formula & space group & case & theory & remark & A(⁹¹Zr) principal value (smallest in magnitude) [MHz] & ⁹¹Zr principal hyperfine coupling constant of intermediate magnitude [MHz] & A(⁹¹Zr) principal value (largest in magnitude) [MHz] \\
\hline
hafnium zirconate (HfZrO$_4$) & Pc & v$_{\mathrm{O}}$–Si$_{\mathrm{Hf}}$, polar orthorhombic phase, Hf and Zr in alternate (001) planes, charge +1, spin 1/2, on the O site with 2 Hf and 2 Zr at a mean 2.19 Å, about C1 symmetry, nucleus: Zr with 6 O at 2.06 to 2.27 Å, 3.4 Å from the atom with the most spin & HSE06 & hardly checked against measurements for such a metal; this charge is never the stable one; much of the isotropic part may be the PAW potential's error; the isotropic part is numerically unsure by about 3 MHz; the orbital term is left out, and may be large; the isotropic part lacks core polarization & 2.21 & 6.47 & -21.7 \\
monoclinic zirconium(IV) oxide & P2$_1$/c & Ru$_{\mathrm{Zr}}$, charge -1, spin 1/2, about C1 symmetry, nucleus: Zr with 7 O at 2.05 to 2.29 Å, 3.33 Å from the atom with the most spin & HSE06 & hardly checked against measurements for such a metal; the isotropic part is numerically unsure by about 3 MHz; the isotropic part lacks core polarization & -7.23 & -7.43 & -9.45 \\